{"compound": "InGaZnO4 with an amorphous structure", "system": "O atom (of a hydroxyl; neighbours Ga at 1.90 Å (which has 4 O), In at 2.17 Å (5 O); H at 0.981 Å; 0.98 Å from the defect) at interstitial H (charge +1; as a hydroxyl; nearest metals Ga at 2.5 Å, Ga at 2.6 Å, In at 2.6 Å, Ga at 2.9 Å and Zn at 3.1 Å)", "method": "HSE06 on r2SCAN geometries", "remark": "such values missed their lab check; a learned potential made the glass", "quadrupole coupling C_Q of ¹⁷O [MHz]": 8.00, "field-gradient asymmetry η": 0.50}